First-principles data

BiSb3Se3Te3 [R3m, No. 160], -0.8% uniaxial strain along [100] | PBE+D3(BJ) (remark: doubtful: the gap is so narrow that the bands may be inverted) | CBM effective mass 0.10 m_e
ordered In0.75Ga0.25N [P3m1, No. 156], on the lattice of In3ScN4 | r2SCAN meta-GGA (remark: without LO-TO splitting) | maximum zone-center phonon frequency (no LO-TO splitting) 635 cm-1
GeTi3O8 [P312, No. 149], -4.5% uniaxial strain along [0001], other dimensions held | DFT (PBEsol) (remark: doubtful) | mh* (harmonic average over directions) 2.559 m_e
MgVPBr [Pmm2, No. 25] | WC | density of states within about 0.2 eV of the Fermi energy 0.665 states/eV per atom | Fermi velocity averaged over the Fermi surface 2.199 10⁵ m/s | spin polarization around the Fermi energy 92.05 % | maximum spin magnetic moment on a single atom 2.333 μ_B